- tetragonal TiTa2Nb3Ru6 (I4mm), neutral Ti-on-Nb antisite (TiNb) (next to 1 Nb, 8 Ru, 1 Ta and 4 Ti), 24-atom supercell, referenced to the pure elements: r²SCAN E_form -1.16 eV
- tetragonal Ba2AgIn7 (P-4m2), neutral In vacancy (VIn) (site 1 of 5), 30-atom supercell, referenced to the pure elements: HSE (remark: doubtful: it includes the strain energy of another functional's geometry) E_form 0.94 eV
- trigonal UPdGa (P31m), neutral U vacancy (VU), 27-atom supercell, referenced to the pure elements: GGA-PBEsol E_form 1.51 eV
- monoclinic Hf3ZrO8 (C2/m), neutral Hf vacancy (VHf) (site 2 of 2), 36-atom supercell, referenced to the pure elements: HSE E_form 18.54 eV
- rhombohedral MgZr3Rh4 (R-3m), neutral Mg-on-Rh antisite (MgRh) (14-fold site), 32-atom supercell, referenced to the pure elements: GGA-PBEsol E_form 1.65 eV
- MgZrPdAg (F-43m), neutral Mg-on-Zr antisite, 32-atom cell, from the pure elements: rev-vdW-DF2 (remark: doubtful: it includes the strain energy of another functional's geometry) E_form -0.01 eV
- Hf3ZrS2Se6, neutral Se vacancy (VSe) (site 6 of 6) in a sheet, 36-atom supercell, referenced to the pure elements: HSE (remark: doubtful: it includes the strain energy of another functional's geometry) E_form 3.60 eV
- cubic VIrCoGa (F-43m), neutral Ir vacancy (Vac_Ir), 32-atom supercell, referenced to the pure elements: MACE-MPA-0 (machine-learned potential) E_form 1.10 eV